With r2SCAN, we obtain for K2SbO2(PO4) in Pnma a 3p-projected electron count per P site in the occupied bands of 1.1, an occupied P 3p band centre relative to the VBM of -4.52 eV, a 2p-projected electron count per O site in the occupied bands of 5.1 and an occupied O 2p band centre relative to the VBM of -2.42 eV.
With r2SCAN, we obtain for HfSiSe in P4/nmm a reflectivity at 450 nm of 38 %, a reflectivity at 550 nm of 34 %, a reflectivity at 633 nm of 32 % and a reflectivity at 650 nm of 32 %.
With r2SCAN, we obtain for CoIrZnGe (cobalt iridium zinc germanide) in F4̄3m, no. 216 a Fermi-level DOS including spin-orbit effects of 0.29 per eV per atom.
Calculations on In₂NpBr₆ (indium neptunium bromide) in P2₁/c, no. 14 with r2SCAN+rVV10 yield an absolute local spin moment on Np including SOC of 2.83 μB and a net spin magnetisation including spin-orbit coupling of 2.88 μB per formula unit.
Calculations on C10H14DyN3O10 in P-1 with r2SCAN+rVV10 yield an electron effective mass at 2° from the b axis of 9.3 mₑ.
Calculations on Y₃BC₃ in Cmcm, no. 63 with r2SCAN yield an unscreened Drude plasma frequency ħω_p of 1.52 eV, a lowest-energy plasmon of 13.61 eV, a total solar absorptance of an opaque surface of 66 %, a luminous transmittance T_lum for a 10 nm thin film of 49 %, a hyperbolic bandwidth of 0.00 eV and a ⟨ε_2^inter⟩ (800–2500 nm) of 8.4.
Calculations on CaGe (calcium germanide) in Cmcm, no. 63 with r2SCAN yield a ⟨ε_2^inter⟩ (800–2500 nm) of 6.1.
With r2SCAN, we obtain for V2CrAl in P4/mmm an unscreened Drude plasma frequency ħω_p of 2.22 eV, a minimum unscreened ħω_p over polarizations of 0.70 eV, a lowest-energy plasmon of 18.00 eV, a total solar absorptance of an opaque surface of 46 %, a luminous transmittance T_lum for a 10 nm thin film of 14 % and a hyperbolic bandwidth of 0.00 eV.